Computed values

According to HSE06 on r2SCAN geometries, an In atom (bonded to 6 O at 2.11 to 2.40 Å) in a-InGaZnO$_4$ (pristine, quenched model 8) (remark: such values missed their lab check, which had only other elements; a learned potential made the glass) has a quadrupole coupling C_Q of ¹¹⁵In of 159 MHz.
At the DFT-PBEsol level, the symmetric (112)[1-10] tilt GB in CuAl$_2$ (θ phase) decorated with O interstitials (1.21 at/nm² of solute) (remark: not checked against measurements; may include another fault beside the boundary; a lower structure may exist) shows a segregation energy from the same sort of site in bulk CuAl2 (negative if bound) (most stable site) of -0.15 eV.
At the rev-vdW-DF2 level, the reaction Ni(dmap)* → Ni(CH3N(CH3)CH2C(CH3)O)* + H* on Ni(111) (dmap: 1-dimethylamino-2-propoxide) shows a C-H distance in the transition state (breaking bond) of 1.62 Å, a magnitude of the transition state's imaginary frequency (rigid slab) of 682 cm-1, a net Bader charge on the adsorbate in the transition state of 0.10 e and a zero-point correction to the forward barrier of -0.21 eV.
According to RPBE//rev-vdW-DF2, the surface reaction RuCl2(CO)3* + AlH3* ⟶ RuCl(CO)3* + AlH3Cl* on the Al-terminated RuAl(100) slab (remark: this method puts whole depositions too far uphill) has a reaction energy (each species adsorbed separately) of -0.83 eV.
At the a collision-limit estimate on ωB97M-V//PBE0-D3(BJ) level, the gas-phase reaction Hf(NMe2)3(O2CH) → Hf(NMe2)3 + O2CH (remark: not checked against measurements; the functionals disagree widely) shows a log10 of an upper bound on the high-pressure rate constant in s⁻¹ (200 °C) of -44.5, a log10 of an upper bound on the high-pressure rate constant in s⁻¹ (300 °C) of -33.4 and a log10 of an upper bound on the high-pressure rate constant in s⁻¹ (400 °C) of -25.5.
At the PBEsol on HSE06 geometries level, a vacancy of Ga next to a vacancy of P in zinc-blende GaP in F-43m (charge -3, spin 1/2, about Cs symmetry) shows a net spin on all the Ga atoms of 0.62 electrons and a net spin on all the P atoms of 0.37 electrons.
At the LAK on r2SCAN geometries level, an O atom (bonded to 1 In and 2 Ga; 2.81 Å from the defect) at an O vacancy holding two H (charge 0; as two H on metals; the missing O was bonded to 4 Ga; nearest metals Ga at 1.6 Å, Ga at 2.1 Å, Ga at 2.3 Å, Ga at 2.3 Å and Ga at 3.2 Å) in amorphous In-Ga oxide (In:Ga = 1:2) (remark: such values missed their lab check; a learned potential made the glass) shows a quadrupole coupling C_Q of ¹⁷O of 4.91 MHz.
At the DFT-r2SCAN level, interstitial Ta in alpha-Al2O3 in R-3c (remark: the spin is unsure; a lower state may be missing) shows a unpaired electrons (charge +3) of 0.0, a unpaired electrons (charge +1) of 2, a unpaired electrons (charge 0) of 1, a unpaired electrons (charge -2) of 1, a unpaired electrons (charge -3) of 0.0 and a local moment on the Ta atom (charge +1, in its PAW sphere) of 1.30 μB.
At the RPBE + dilute-defect thermodynamics level, an Al vacancy in intermetallic Pd$_2$Al$_3$ in P-3m1 (crystallographic position 2d, occupied by Al in the ideal crystal) (remark: not checked against measurements) shows an effective formation energy at low temperature (stoichiometric crystal) of 1.95 eV.
At the r2SCAN + Boltzmann transport with a constant relaxation time level, B32 lithium aluminide (r²SCAN geometry) (remark: this method missed its lab check on Hall coefficients for a constant mean free path; the mean Hall coefficient's sign depends on the scattering that is assumed) shows an ordinary weak-field Hall coefficient at 295 K (negative if electron-like) of 34.9 ×10⁻¹⁰ m³/C.
At the ωB97M-V/C-PCM//B3LYP-D4 level, the aqueous cleavage of the Si-N bond of Si(NH2)3-NHSiH3 (a cluster model of silicon nitride) by water (helped by H2SO4) (3 further explicit waters, etchant at 1 mol/L, its parts already together, associative path) (remark: this method missed its lab check; the vibrations don't confirm a saddle) shows a Gibbs energy of the sixth transition state relative to the separated reactants (H transfer, 25 °C) of -92.3 kJ/mol.
According to B2GP-PLYP-D3(BJ)//ωB97X-D3(BJ), the SiBr + O channel of gas-phase SiOBr dissociation (remark: not checked against measurements) has a bond dissociation energy at 0 K of 5.61 eV.
According to B2GP-PLYP-D3(BJ)//ωB97X-D3(BJ), the PBr + O⁻ channel of DEA to gaseous POBr (remark: not checked against measurements) has a thermochemical threshold energy at 0 K of 4.98 eV.
According to r2SCAN-D4//ωB97X-D3(BJ), the As(O)H + O⁺ + 2e⁻ channel in the electron ionization of gas-phase AsO$_2$H (remark: not checked against measurements) has a thermochemical threshold energy at 0 K of 17.46 eV.
According to harmonic transition-state theory on RPBE//rev-vdW-DF2, the elementary step CH$_2$C* + * → CHC* + H* on W(110) has a log10 of the forward rate constant in s⁻¹ (200 °C) of 10.9, a log10 of the forward rate constant in s⁻¹ (300 °C) of 11.2, a log10 of the forward rate constant in s⁻¹ (400 °C) of 11.4 and a log10 of the backward rate constant in s⁻¹ (300 °C, per site at unit coverages) of 1.2.
According to CCSD(T)//ωB97X-D3(BJ), the V(OH)$_2$ + O⁻ channel of DEA to gaseous VO(OH)$_2$ (remark: not checked against measurements; some of this molecule's thresholds have a large triples correction) has a thermochemical threshold energy at 0 K of 4.87 eV.